formula  system  functional  remark  result
clean β-Si3N4(0001) slab  Cl atom (bonded to Zr, and to Si of the surface; one of 3 alike) of intact adsorbed ZrCl4, θ = 0.67 nm⁻²  r²SCAN+rVV10  the surface is metastable, as it has a lower form  bond distance R(Cl–Zr) 2.73 Å; Cl–Si bond length to the surface 2.08 Å; vertical offset Δz from the highest non-H atom of the pre-adsorption surface 1.5 Å
α-quartz SiO2(0001) with 9.7 geminal silanols per nm²  Cl atom (bonded to Zr; one of 4 alike) of intact adsorbed ZrCl4, coverage 0.70 per nm²  r²SCAN+rVV10  -  bond distance R(Cl–Zr) 2.33 Å; vertical offset Δz from the highest non-H atom of the pre-adsorption surface 3.6 Å